Computed values

| Compound | Case | Functional | Remark | Result |
|---|---|---|---|---|
| NH-terminated TiN(111) with NH at every N site of the next layer | reaction N-H* + ZrCp(NMe2)3 → N-Zr(C5H5)(NMe2)2* + HNMe2 (first ligand exchange), slab model with a 0.93 nm² lateral cell | r2SCAN+rVV10 | - | zero-point vibrational energy (ZPVE) correction to the adsorption energy of the reactant before it reacts 0.03 eV; ΔE_ZPE of the overall reaction, from separated reactants to separated products 0.03 eV |
| hydroxylated monoclinic ZrO2(-111), with 4.5 bridging OH per nm² | reaction O-H* + AlCl3 → O-AlCl2* + HCl (first ligand exchange), simulation box cross-sectional area: 1.33 nm2 | r2SCAN+rVV10 | includes a rearrangement of the surface | ΔZPE of adsorption prior to reaction 0.04 eV |